With PBEsol ΔSCF on r2SCAN+rVV10 geometries, we obtain for a surface Zn atom (bonded to 2 O and F, and to F of the adsorbate; 2.6 Å below the adsorbate-free surface's top heavy atom) beside intact adsorbed MoF6 on fluorinated ZnO(10-10) surface of wurtzite, 11.9 F per nm² (θ = 0.75 nm⁻²) (remark: its lab check passed, but had no case like this; the surface is metastable, as it has a lower form; partly dissociated, with a bond stretched by over 18%; its calibration, in a metal, may not carry over; at best metastable, as a reacted form is lower; a bond of the surface opens) a core-level Zn 2p3/2 binding energy (from the vacuum level of the adsorbate-free surface, calibrated to one measured line) of 1028.52 eV.